Computed values

Within r2SCAN, Al2InP3 [P3m1, no. 156] is found to have a calculated band gap Eg of 1.58 eV.
GaAgK2F6 [Fm-3m, no. 225] (fixed K2AgInF6 cell) was studied in PET-OMat-S+D3(BJ) (machine-learned potential), where its lowest optical phonon frequency at Γ (imaginary shown as negative) equals -63.82 1/cm.
LiYOTe [P3m1, no. 156] was studied in LAK, where its harmonic average of the effective mass of holes over crystal directions equals 0.401 m_e.
PtGe2 [I4/mmm] was studied in AM05 (remark: doubtful: it includes the strain energy of another functional's geometry), where its formation energy from the elements equals 0.00 eV per atom.
Within r2SCAN, HfAl2BaO6 [P4/mmm, no. 123] is found to have a density of 7.454 g cm⁻³, a mean nearest-neighbor separation of 1.990 Å, a lattice constant a of 3.735 Å, a unit-cell edge length c of 7.439 Å and an average of the 12 shortest interatomic distances from the Hf site of 2.505 Å.
PtVSSe3 [P3m1, no. 156] (ε_biax = +0.8% in the (0001) plane) was studied in LDA, where its D(E) averaged from about 0.2 eV below to about 0.2 eV above EF equals 0.416 states/eV per atom, its DOS spin polarization near EF equals 76.75 % and its maximum local spin moment equals 1.310 μ_B.
Within PBE, AlY2InN4 [P-4m2, no. 115] (+1% axial strain in the [100] direction) is found to have a unit-cell edge length c of 8.655 Å, a density of 5.123 g cm⁻³, a mean nearest-neighbor separation of 2.137 Å, a minimum distance from Al to its nearest neighbors of 1.958 Å, a maximum first-shell bond length around aluminum of 1.975 Å and a mean transverse strain ε_trans of -0.498 %.
Ti2SrBaO6 [P4/mmm, no. 123] was studied in PBEsol (remark: doubtful), where its harmonic average of the effective mass of holes over crystal directions equals 1.137 m_e.